DFT results

## Ti3RuS6 (R-3)
r2SCAN results
incompressibility: 95 GPa

## CO3Sc4 (Pm-3m)
r2SCAN results
interband imaginary permittivity ε″ at 3 eV: 4.2
interband imaginary permittivity ε″ at 5 eV: 4.6

## SrPt3Ge2 (P6/mmm)
r2SCAN results
ωp: 5.66 eV
Fermi-surface rms average of vF: 5.68 ×10⁵ m/s
product of resistivity and mean free path: 10.7 ×10⁻¹⁶ Ω m²
lowest Drude plasma frequency: 4.30 eV
largest principal plasma frequency: 7.68 eV
ρ × λ (best axis): 6.83 ×10⁻¹⁶ Ω m²

## La2Cu2Ga (Cmmm)
r2SCAN results
ωp: 3.66 eV
Fermi-surface rms average of vF: 4.18 ×10⁵ m/s
product of resistivity and mean free path: 16.5 ×10⁻¹⁶ Ω m²
lowest Drude plasma frequency: 3.11 eV
largest principal plasma frequency: 4.08 eV
ρ × λ (best axis): 14.4 ×10⁻¹⁶ Ω m²